First-principles data

Formula  Symmetry  Functional  Total magnetic moment per atom [Bohr magnetons per atom]
Pb24Ti7GeO40  P1, no. 1  r2SCANh  0.0
ScZr3N4  Pm-3m, no. 221  r2SCAN  0.0
Ag4Zn7In4SnTe16  I-4, no. 82  HSEsol  0.0
Sr16Ge15NbO48  Fm-3m, no. 225  r2SCANh  0.0
MgBi2  C2/m, no. 12  r2SCAN+rVV10  0.0
SrLaFeSnO6  Pc, no. 7  HSE06  0.0
NiZnGa  P4/nmm  r2SCAN+rVV10  0.0
Ba3Mo2O7  I4/mmm, no. 139  HSE06  0.0
ScNi4P3  Amm2, no. 38  r2SCAN  0.0
LaRhCu  Imma, no. 74  r2SCAN  0.0
Hf5Si3N  P63/mcm  r2SCAN  0.0
YMnW2O8  P2/c  r2SCANh  0.3